Relaxed structures from a DFT study of Mo3Si (Pm-3n); Cr3Si-type structure, in tension along [111]

They can include metastable forms, forms that only their symmetry keeps from distorting, and reference structures, such as a clean host or a free molecule. Many lattices were held, and may come from another functional.

The crystal (Mo3Si), relaxed in r2SCAN with its tensile strain held at 1% and its other strains free:
{"group": "R-3c", "cell": {"a": 6.887, "c": 8.545}, "sites": [["Mo", "18e", 0, 0.2502, 0.75], ["Si", "6b", 0, 0, 0]]}

The crystal (Mo3Si), relaxed in r2SCAN with its tensile strain held at 2.5% and its other strains free:
{"group": "R-3c", "cell": {"a": 6.857, "c": 8.672}, "sites": [["Mo", "18e", 0, 0.2505, 0.75], ["Si", "6b", 0, 0, 0]]}

The crystal (Mo3Si), relaxed in r2SCAN with its tensile strain held at 5% and its other strains free:
{"group": "R-3c", "cell": {"a": 6.81, "c": 8.884}, "sites": [["Mo", "18e", 0, 0.2508, 0.75], ["Si", "6b", 0, 0, 0]]}

The crystal (Mo3Si), relaxed in r2SCAN with its tensile strain held at 7.5% and its other strains free:
{"group": "R-3c", "cell": {"a": 6.766, "c": 9.095}, "sites": [["Mo", "18e", 0, 0.2512, 0.75], ["Si", "6b", 0, 0, 0]]}

The crystal (Mo3Si), relaxed in r2SCAN with its tensile strain held at 10% and its other strains free:
{"group": "R-3c", "cell": {"a": 6.724, "c": 9.307}, "sites": [["Mo", "18e", 0, 0.2515, 0.75], ["Si", "6b", 0, 0, 0]]}

The crystal (Mo3Si), relaxed in r2SCAN with its tensile strain held at 12.5% and its other strains free:
{"group": "R-3c", "cell": {"a": 6.683, "c": 9.518}, "sites": [["Mo", "18e", 0, 0.2518, 0.75], ["Si", "6b", 0, 0, 0]]}

The crystal (Mo3Si), relaxed in r2SCAN with its tensile strain held at 15% and its other strains free:
{"group": "R-3c", "cell": {"a": 6.642, "c": 9.73}, "sites": [["Mo", "18e", 0, 0.252, 0.75], ["Si", "6b", 0, 0, 0]]}

The crystal (Mo3Si), relaxed in r2SCAN with its tensile strain held at 17.5% and its other strains free:
{"group": "R-3c", "cell": {"a": 6.6, "c": 9.941}, "sites": [["Mo", "18e", 0, 0.2521, 0.75], ["Si", "6b", 0, 0, 0]]}

The crystal (Mo3Si), relaxed in r2SCAN with its tensile strain held at 22.5% and its other strains free:
{"group": "R-3c", "cell": {"a": 6.511, "c": 10.364}, "sites": [["Mo", "18e", 0, 0.2514, 0.75], ["Si", "6b", 0, 0, 0]]}

The crystal (Mo3Si), relaxed in r2SCAN with its tensile strain held at 25% and its other strains free:
{"group": "R-3c", "cell": {"a": 6.46, "c": 10.576}, "sites": [["Mo", "18e", 0, 0.2504, 0.75], ["Si", "6b", 0, 0, 0]]}

The crystal (Mo3Si), relaxed in r2SCAN with its tensile strain held at 20% and its other strains free:
{"group": "R-3c", "cell": {"a": 6.556, "c": 10.153}, "sites": [["Mo", "18e", 0, 0.2518, 0.75], ["Si", "6b", 0, 0, 0]]}

The crystal (Mo3Si), relaxed in PBEsol with its tensile strain held at 1% and its other strains free:
{"group": "R-3c", "cell": {"a": 6.856, "c": 8.507}, "sites": [["Mo", "18e", 0, 0.2502, 0.75], ["Si", "6b", 0, 0, 0]]}

The crystal (Mo3Si), relaxed in PBEsol with its tensile strain held at 2.5% and its other strains free:
{"group": "R-3c", "cell": {"a": 6.825, "c": 8.633}, "sites": [["Mo", "18e", 0, 0.2505, 0.75], ["Si", "6b", 0, 0, 0]]}

The crystal (Mo3Si), relaxed in PBEsol with its tensile strain held at 5% and its other strains free:
{"group": "R-3c", "cell": {"a": 6.778, "c": 8.843}, "sites": [["Mo", "18e", 0, 0.2509, 0.75], ["Si", "6b", 0, 0, 0]]}

The crystal (Mo3Si), relaxed in PBEsol with its tensile strain held at 7.5% and its other strains free:
{"group": "R-3c", "cell": {"a": 6.733, "c": 9.054}, "sites": [["Mo", "18e", 0, 0.2512, 0.75], ["Si", "6b", 0, 0, 0]]}

The crystal (Mo3Si), relaxed in PBEsol with its tensile strain held at 10% and its other strains free:
{"group": "R-3c", "cell": {"a": 6.69, "c": 9.265}, "sites": [["Mo", "18e", 0, 0.2515, 0.75], ["Si", "6b", 0, 0, 0]]}

The crystal (Mo3Si), relaxed in PBEsol with its tensile strain held at 12.5% and its other strains free:
{"group": "R-3c", "cell": {"a": 6.648, "c": 9.475}, "sites": [["Mo", "18e", 0, 0.2518, 0.75], ["Si", "6b", 0, 0, 0]]}

The crystal (Mo3Si), relaxed in PBEsol with its tensile strain held at 15% and its other strains free:
{"group": "R-3c", "cell": {"a": 6.606, "c": 9.686}, "sites": [["Mo", "18e", 0, 0.252, 0.75], ["Si", "6b", 0, 0, 0]]}

The crystal (Mo3Si), relaxed in PBEsol with its tensile strain held at 17.5% and its other strains free:
{"group": "R-3c", "cell": {"a": 6.563, "c": 9.896}, "sites": [["Mo", "18e", 0, 0.2521, 0.75], ["Si", "6b", 0, 0, 0]]}

The crystal (Mo3Si), relaxed in PBEsol with its tensile strain held at 22.5% and its other strains free:
{"group": "R-3c", "cell": {"a": 6.468, "c": 10.317}, "sites": [["Mo", "18e", 0, 0.2512, 0.75], ["Si", "6b", 0, 0, 0]]}

The crystal (Mo3Si), relaxed in PBEsol with its tensile strain held at 20% and its other strains free:
{"group": "R-3c", "cell": {"a": 6.516, "c": 10.107}, "sites": [["Mo", "18e", 0, 0.2517, 0.75], ["Si", "6b", 0, 0, 0]]}

The crystal (Mo3Si), relaxed in RPBE with its tensile strain held at 1% and its other strains free:
{"group": "R-3c", "cell": {"a": 6.947, "c": 8.62}, "sites": [["Mo", "18e", 0, 0.2502, 0.75], ["Si", "6b", 0, 0, 0]]}

The crystal (Mo3Si), relaxed in RPBE with its tensile strain held at 2.5% and its other strains free:
{"group": "R-3c", "cell": {"a": 6.917, "c": 8.748}, "sites": [["Mo", "18e", 0, 0.2505, 0.75], ["Si", "6b", 0, 0, 0]]}

The crystal (Mo3Si), relaxed in RPBE with its tensile strain held at 5% and its other strains free:
{"group": "R-3c", "cell": {"a": 6.87, "c": 8.961}, "sites": [["Mo", "18e", 0, 0.251, 0.75], ["Si", "6b", 0, 0, 0]]}

The crystal (Mo3Si), relaxed in RPBE with its tensile strain held at 7.5% and its other strains free:
{"group": "R-3c", "cell": {"a": 6.825, "c": 9.175}, "sites": [["Mo", "18e", 0, 0.2513, 0.75], ["Si", "6b", 0, 0, 0]]}

The crystal (Mo3Si), relaxed in RPBE with its tensile strain held at 10% and its other strains free:
{"group": "R-3c", "cell": {"a": 6.782, "c": 9.388}, "sites": [["Mo", "18e", 0, 0.2517, 0.75], ["Si", "6b", 0, 0, 0]]}

The crystal (Mo3Si), relaxed in RPBE with its tensile strain held at 12.5% and its other strains free:
{"group": "R-3c", "cell": {"a": 6.74, "c": 9.601}, "sites": [["Mo", "18e", 0, 0.252, 0.75], ["Si", "6b", 0, 0, 0]]}

The crystal (Mo3Si), relaxed in RPBE with its tensile strain held at 15% and its other strains free:
{"group": "R-3c", "cell": {"a": 6.698, "c": 9.815}, "sites": [["Mo", "18e", 0, 0.2523, 0.75], ["Si", "6b", 0, 0, 0]]}

The crystal (Mo3Si), relaxed in RPBE with its tensile strain held at 17.5% and its other strains free:
{"group": "R-3c", "cell": {"a": 6.655, "c": 10.028}, "sites": [["Mo", "18e", 0, 0.2524, 0.75], ["Si", "6b", 0, 0, 0]]}

The crystal (Mo3Si), relaxed in RPBE with its tensile strain held at 22.5% and its other strains free:
{"group": "R-3c", "cell": {"a": 6.562, "c": 10.455}, "sites": [["Mo", "18e", 0, 0.2515, 0.75], ["Si", "6b", 0, 0, 0]]}

The crystal (Mo3Si), relaxed in RPBE with its tensile strain held at 20% and its other strains free:
{"group": "R-3c", "cell": {"a": 6.609, "c": 10.241}, "sites": [["Mo", "18e", 0, 0.252, 0.75], ["Si", "6b", 0, 0, 0]]}
